Computed values

Within DFT-HSE06, an O vacancy with 2 N in place of 2 O beside it near the interface of monoclinic HfO2(001) on amorphous SiO2 (0.2 Å inside the m-HfO2 layer, measured from interface 1) (remark: one site in one model; the defect moves or rebonds away from this site; includes a wider rearrangement of the stack; this method missed its lab check) is found to have a transition level above valence band of monoclinic HfO2 (0/-2) of 4.78 eV.